First-principles data

| formula | space group | case | functional | remark | result |
|---|---|---|---|---|---|
| trigonal Ge₆Si₅C | P3m1 | - | DFT (r2SCAN) | - | near-Fermi-level density of states (DOS, window half-width ≈ 0.4 eV) 0.081 states/eV per atom |
| monoclinic Hf₆ZrN₇ | C2/m | +2.4% biaxial strain in the (001) plane, other dimensions held | DFT (r2SCAN) | - | near-Fermi-level density of states (DOS, window half-width ≈ 0.4 eV) 0.319 states/eV per atom; E(ε) − E(0) 25.98 meV per atom; avg. in-plane stress (+ = tension) 14.44 GPa |
| orthorhombic SrInGe | Pnma | +1% uniaxial strain along [100] | revPBE | - | near-Fermi-level density of states (DOS, window half-width ≈ 0.4 eV) 0.342 states/eV per atom |
| trigonal Si₈C₇Ge | P3m1 | - | rev-vdW-DF2 | - | near-Fermi-level density of states (DOS, window half-width ≈ 0.4 eV) 0.117 states/eV per atom |
| tetragonal Fe₂IrPd | P4/mmm | +0.8% biaxial strain in the (001) plane | RPBE | doubtful: the average over energy may be far from the value at the Fermi level itself, and can even change the other way | near-Fermi-level density of states (DOS, window half-width ≈ 0.4 eV) 0.751 states/eV per atom |
| HfZrTi2Se8 | Pmm2 | - | DFT-PBEsol | doubtful | near-Fermi-level density of states (DOS, window half-width ≈ 0.4 eV) 0.579 states/eV per atom; spin polarization near EF 37.21 % |
| orthorhombic ordered Sn₀.₂₅Ge₀.₂₅Si₀.₅S₂ | Pmmm | - | DFT-PBEsol | - | near-Fermi-level density of states (DOS, window half-width ≈ 0.4 eV) 0.170 states/eV per atom |
| Ba2LaAu3O7 | Pmmm | on the lattice of Ba2LaCu3O7 | DFT-PBEsol | - | near-Fermi-level density of states (DOS, window half-width ≈ 0.4 eV) 0.100 states/eV per atom |
| cubic CrGa₄ | Im-3m | - | DFT-PBEsol | - | near-Fermi-level density of states (DOS, window half-width ≈ 0.4 eV) 0.135 states/eV per atom |
| monoclinic ordered WReS₂Te₀.₅Se₁.₅ | Pm | at 2 GPa | DFT-PBE | - | near-Fermi-level density of states (DOS, window half-width ≈ 0.4 eV) 0.384 states/eV per atom |
| tetragonal Fe₃Pt₂ | P4/mmm | spins ferromagnetic | DFT (r2SCAN) | - | near-Fermi-level density of states (DOS, window half-width ≈ 0.4 eV) 0.566 states/eV per atom; spin polarization near EF -53.59 %; max. atomic spin moment ms 3.229 Bohr magnetons |
| hexagonal W₃AlC₂ | P6₃/mmc | -2.4% uniaxial strain along [0001] | DFT (LDA) | - | near-Fermi-level density of states (DOS, window half-width ≈ 0.4 eV) 0.634 states/eV per atom |
| Ti3NbO8 | P2/m | +1.5% biaxial strain in the (100) plane | rVV10 | doubtful | near-Fermi-level density of states (DOS, window half-width ≈ 0.4 eV) 0.371 states/eV per atom |
| Hf4Ti2C3N3 | Pm | +2.25% shear strain between [001] and [010] | TPSS | - | near-Fermi-level density of states (DOS, window half-width ≈ 0.4 eV) 0.269 states/eV per atom |
| Au3In5Sn3Sb | Amm2 | - | DFT-PBE | - | near-Fermi-level density of states (DOS, window half-width ≈ 0.4 eV) 0.425 states/eV per atom |
| monoclinic ordered Ta₀.₅Nb₀.₅W | P2/m | - | WC | - | near-Fermi-level density of states (DOS, window half-width ≈ 0.4 eV) 0.688 states/eV per atom |